vdW-DF2 predicts that Ga2HgSn (Cm, No. 8) (constrained to the HgPb2Sn lattice) has a Fermi-level density of states of 0.498 states/eV per atom. rVV10 predicts that MoReTe4 (P-6m2, No. 187) (pressure: 1 GPa) has a Fermi-level density of states of 0.656 states/eV per atom, a degree of spin polarisation around E_F of 33.01 % and a maximum site-projected spin moment of 0.423 Bohr magnetons. GGA-PBE predicts that RuNiAl2 (P4/mmm, No. 123) (+3.6% uniaxial deformation along [001]) has a Fermi-level density of states of 0.350 states/eV per atom, an average v_F of 5.383 10⁵ m/s and a tension-positive uniaxial stress of 7.603 GPa. GGA-PBEsol predicts that Sr2TiNbSe6 (P-3m1, No. 164) has a Fermi-level density of states of 0.163 states/eV per atom. PBE+D3(BJ) gives Cu2CdSnO4 (P-3m1, No. 164) (pressure: 5 GPa) a Fermi-level density of states of 0.323 states/eV per atom and a maximum site-projected spin moment of 0.185 Bohr magnetons. PBEsol+U gives Pr2CdTiO6 (Fm-3m, No. 225) (constrained to the Pr2CoTiO6 lattice) (remark: doubtful: the run may have ended in a false, metastable or unconverged electronic or spin state) a Fermi-level density of states of 3.060 states/eV per atom, a degree of spin polarisation around E_F of -1.21 % and a maximum site-projected spin moment of 0.865 Bohr magnetons. vdW-DF-cx gives FeMo (Pm-3m, No. 221) a Fermi-level density of states of 1.104 states/eV per atom, an average v_F of 3.624 10⁵ m/s, a degree of spin polarisation around E_F of 48.10 %, a Voigt–Reuss–Hill shear modulus of 57.79 GPa, a Young's modulus (Voigt–Reuss–Hill average) of 160.7 GPa and a C11 of 275.1 GPa. r²SCAN gives TaSiC2 (P63mc) a Fermi-level density of states of 0.330 states/eV per atom. GGA-PBE gives ZrMoP (P-62m) (-0.8% biaxial strain in the (0001) plane) a Fermi-level density of states of 0.465 states/eV per atom. optB88-vdW gives IrPd3 (P-6m2) (at 2 GPa) a Fermi-level density of states of 1.737 states/eV per atom. vdW-DF predicts that TiMoSe4 (P-6m2) (at 6 GPa) has a Fermi-level density of states of 0.223 states/eV per atom. GGA-PBE gives Ga3AsSb2 (P3m1, No. 156) a Fermi-level density of states of 0.034 states/eV per atom.